La4Pd2Zn2BC (I4/mmm), +2.4% axial strain in the [100] direction / N12-SX / density of electronic states g(E) within roughly 0.2 eV on either side of the Fermi level: 0.446 states/eV per atom
Ga3BN2P2 (Pm) / PET-OMat-S (machine-learned potential) / Debye temperature from elastic wave velocities: 570.5 K